DFT results

Cr2Ru3Ir3 in Fmmm / PET-OMat-S (machine-learned potential) (remark: doubtful: the cell and its end members may not have kept one structure) / mixing enthalpy with respect to Pm-3m CrIr3 and Pm-3m CrRu3 -29.96 meV atom⁻¹
rhombohedral CsWBr6 (cesium hexabromotungstate(V)) in R-3m, rhombohedral, +4.5% (0001) biaxial strain, out-of-plane dimension fixed / LDA / density of states within about 0.2 eV of the Fermi energy 1.136 states/eV per atom / E_strained − E_unstrained 20.86 meV atom⁻¹ / average in-plane stress (tensile positive) 2.040 GPa
solid hydrogen peroxide (HO) in P4_12_12, tetragonal, +1.6% isotropic strain within the (110) plane / HSE06+D3 / theoretical band-gap energy 7.28 eV
monoclinic AlAgGeSe2S2 in C2, monoclinic / PBEsol (remark: doubtful) / directional harmonic mean hole mass ⟨1/m_h*⟩⁻¹ 1.245 m₀
hexagonal Ir3Ta in P6_3/mmc, hexagonal, in the TaNi3 lattice / optB88-vdW / theoretical band-gap energy 0.00 eV
monoclinic CaSb2O6 (calcium metaantimonate) in C2/m, monoclinic / r2SCAN / average high-frequency dielectric constant 3.472 / isotropically averaged refractive index n(λ → ∞) 1.863
hexagonal CuCaP in P6_3/mmc, hexagonal / RPA@r²SCAN / formation energy -0.94 eV per atom
tetragonal CaSrB4C4 in I422, tetragonal / PBEsol / mean atomic volume 11.0 A^3/atom
monoclinic InTlRb2Br4 in P2/m, monoclinic / r²SCAN+rVV10+SOC (remark: doubtful) / directional harmonic mean hole mass ⟨1/m_h*⟩⁻¹ 2.172 m₀
CrB-type scandium monosilicide, pressurized to 7.5 GPa / r2SCAN (remark: without LO-TO splitting) / maximum zone-center phonon frequency (no LO-TO splitting) 434 1/cm
Ta6Ni3Pt in Amm2 / r2SCAN / density of states within about 0.4 eV of the Fermi energy 0.749 states/eV per atom / maximum zone-centre phonon frequency ω_max of the modelled cell 211.8 1/cm / mixing enthalpy with respect to I4/mmm Ta3Ni2 and I4/mmm Ta3Pt2 0.952 meV atom⁻¹
monoclinic AuAs in P2_1/m, monoclinic / PET-OMat-S (machine-learned potential) / lowest zone-center optical phonon frequency (negative if imaginary) 32.62 1/cm
Hg5S3Te2 in I-4m2, on the lattice of Cd5S3Te2 / r2SCAN / ⟨d_NN⟩ 2.643 Å / mean distance d_avg of the 4 nearest atoms from the Hg site 2.665 Å
hexagonal CuScMg in P-62m, hexagonal / PBEsol / density of states within about 0.2 eV of the Fermi energy 0.936 states/eV per atom
XA-type CoFe2Si / PBEsol / density of states within about 0.2 eV of the Fermi energy 0.412 states/eV per atom / average band velocity magnitude at E_F 4.070 10⁵ m/s / near-E_F spin polarization 47.20 % / largest local magnetic moment (spin contribution) 2.622 μ_B
SrCa2O3 in P-3m1, at 12 GPa / PBEsol (remark: without LO-TO splitting) / maximum zone-center phonon frequency (no LO-TO splitting) 544 1/cm